Calculated properties

crystal & method & remark & log10 k$_{f}$(200 °C) in s⁻¹ & log10 k$_{f}$(300 °C) in s⁻¹ & log10 k$_{f}$(400 °C) in s⁻¹ & base-10 logarithm of the per-site reverse rate constant in s⁻¹ at 300 °C and unit coverages \\
\hline
loss of one I atom from adsorbed SiI$_{2}$N(CH$_{3}$)$_{2}$ to the surface, forming SiIN(CH$_{3}$)$_{2}$* and I*, on Si-terminated Mo$_{3}$Si(110) & harmonic transition-state theory on rev-vdW-DF2 & this method missed its lab check on barriers; the saddle has no imaginary mode on a rigid slab & 10.6 & 10.9 & 11.0 & 12.0 \\